DFT results

amorphous In-Ga-Zn oxide (In:Ga:Zn = 3:1:1), O atom (bonded to 2 In and 1 Zn at 1.91 to 2.12 Å), defect-free, quenched sample 6 / LAK on r2SCAN geometries (remark: such values missed their lab check; a learned potential made the glass) / quadrupole coupling C_Q of ¹⁷O 3.89 MHz
GaAs(110), with one OH on each top Ga and one H on each top As, band of the O-H stretch of OH bonded to Ga (the lower in wavenumber of 2 such; one mode per cell) at the reacting site after the step O-H* + SiMe3(NMe2) → O-SiMe3* + HNMe2, 1.4 nm² cell / rev-vdW-DF2 (remark: the product may have lower forms) / harmonic wavenumber 3592 cm-1
pristine tungsten (110) surface, one impact of a neutral 50 eV Ar atom, incident at 30° from the normal, on a line that passes 0.55 Å from W at the top and 0.63 Å from W 2.1 Å below the top, slab at 0 K, depths below the host's highest atom, negative above it / r2SCAN molecular dynamics (remark: one trajectory, not a mean) / gain in potential energy (at 111.5 fs) 13.58 eV / gain in potential energy (at 363.5 fs) 8.28 eV
the reaction Ru(CH3NC(CH3)NCH2)(Me-amd)* → Ru(Me-amd)* + CH3NC(CH3)NCH2* on Ru(10-15), Me-amd: N,N'-dimethylacetamidinate / harmonic transition-state theory on r2SCAN+rVV10//rev-vdW-DF2 (remark: the same calculation in rev-vdW-DF2 missed its lab check on barriers) / log10 of the forward rate constant in s⁻¹ (200 °C) 10.6 / log10 of the forward rate constant in s⁻¹ (300 °C) 10.9 / log10 of the forward rate constant in s⁻¹ (400 °C) 11.2 / log10 of the backward rate constant in s⁻¹ (300 °C, per site at unit coverages) 6.6